Simulation summary

compound; case; functional; remark; Fermi contact term for ⁶⁹Ga [MHz]; axial hyperfine coupling constant b of ⁶⁹Ga (with A∥ = a + 2b) [MHz]
α-gallium(III) nitride; W interstitial defect (W_i), charge +2, spin 1, about Cs symmetry, nucleus: Ga with 4 N at 1.93 to 2.00 Å, 4.54 Å from the atom with the most spin; r²SCAN on HSE06 geometries; "the isotropic part lacks core polarization; in a test radical the isotropic part was over 25% off the all-electron value"; 53.2; 3.04